compound  symmetry  functional  result
tetragonal GdCoGe₃  I4mm  HSE  near-Fermi-level density of states (DOS, window half-width ≈ 0.2 eV) 0.244 states/eV per atom; spin polarization near the Fermi level -3.06 %; largest on-site spin moment 7.106 Bohr magnetons
tetragonal Nb₂MoPt  P4/mmm  WC  near-Fermi-level density of states (DOS, window half-width ≈ 0.2 eV) 0.923 states/eV per atom; avg. Fermi velocity vF 3.840 10⁵ m/s